r2SCAN run on YRhPt [Imma] finished: mean atomic volume = 18.1 Å³ per atom
HSE06 run on SnGe13 [I-4m2] finished: calculated lowest direct bandgap = 0.429 eV
PBEsol run on HgPb6Te7 [I4/mmm] finished: E_form = -0.31 eV atom⁻¹
vdW-DF-cx run on Mg3VSe4 [P-43m] finished: mean atomic volume = 27.8 Å³ per atom
MACE-MPA-0 (machine-learned potential) run on Pt2SrBaO6 [Amm2] finished: mean atomic volume = 13.6 Å³ per atom
GW (G0W0 from HSE06) run on SiSn [P63mc] finished: calculated E_gap = 1.04 eV
HSE06 run on Al3CuW4 [P3m1] finished: electronic DOS in a window of about ±0.2 eV centered on the Fermi energy = 0.454 states/eV per atom
LC-ωPBE run on YGa4AlN6 [P3m1] finished: calculated E_gap = 8.21 eV
r2SCAN run on PbCuY3S7 [P6_3] finished: calculated lowest direct bandgap = 0.733 eV
r²SCAN+rVV10 run on In2Ni4Ti4SbAs [I-4] finished: mean atomic volume = 16.4 Å³ per atom
RS-DDH run on InGaBAlP4 [Pm] finished: calculated E_gap = 1.13 eV
vdW-DF-cx run on LiRbO [F-43m] (remark: doubtful) finished: hole eff. mass (directional harmonic avg.) = 2.872 m_0
r2SCAN run on AgAlSiS4 [I-4] finished: mean atomic volume = 21.4 Å³ per atom
PET-OMat-S (machine-learned potential) run on MoTiSi4 [F222] finished: E_form = -0.53 eV atom⁻¹
LDA run on AgTaO3 (silver tantalate) [R-3] (remark: doubtful: it includes the strain energy of another functional's geometry) finished: E_form = -2.24 eV atom⁻¹
r2SCAN run on cubic manganese hexafluorozirconate [Fm-3m], +1% (001) biaxial strain (remark: without LO-TO splitting) finished: highest-frequency Γ mode without LO–TO splitting = 628 cm⁻¹